Calculated properties

At the HSE03 level, TlMoHf2 (Cmmm, No. 65) shows a computed bandgap energy of 0.00 eV.
According to HSE06, Sc6GaN7 (Immm) has a lowest zone-center optical phonon frequency (negative if imaginary) of 56.32 cm^-1.
At the PBEsol level, ordered Be2Si0.5Ge0.5 (R-3m, No. 166) shows an atomic volume of 12.4 Å³/atom.
According to PBEsol, NbTaW4 (Cmmm) has a DOS near E_F (about ±0.2 eV) of 0.387 states/eV per atom, a modulus of rigidity (Hill average) of 126.4 GPa, a Young's modulus E in the Hill approximation of 329.2 GPa, a Drude plasma energy ħω_p averaged over directions of 6.841 eV, an orientation-averaged ρλ product of 9.764 10⁻¹⁶ Ω m² and a Voigt-Reuss-Hill Poisson ratio ν_VRH of 0.303.
At the PBEsol level, In5N3As2 (C2, No. 5) shows an E_form of 0.04 eV/atom.
At the r2SCAN level, TlSb2O4Br (P4/mmm, No. 123) shows an orientationally averaged effective hole mass (harmonic average) of 0.803 m_0 and a 50th-percentile optical transition energy of 5.750 eV.
At the HSE06 level, AuNi2CuN (P4/mmm, No. 123) shows a computed bandgap energy of 0.00 eV.
According to r2SCAN+D3(BJ), Mo2SSe2Te (R3m) (-2.4% biaxial strain in the (0001) plane) has a computed smallest valence-to-conduction band gap at the same k-point of 1.037 eV.